Computed values

TASK run on an O vacancy near the interface of SiO2 on Si3N4, 4.0 Å into the amorphous SiO2 from interface 1, at a site bonded to 2 Si (remark: one site in one model; shallow levels aren't counted) finished: stable charge across the gap of amorphous Si3N4 = 0.00 e